DFT results

Crystal	Space group	Case	experimental value	Functional	Calculated electronic band gap [eV]
Zn2SeTe	P3m1	at 8 GPa	ZnSe0.5Te0.5 (alloy, F-43m) at ambient pressure: band gap 2.3 eV	HSE06@PBE	1.6
α-beryllium chloride	Ibam, orthorhombic	under biaxial strain of +1% in the (100) plane	-	GW (G0W0 from PBE)	9.2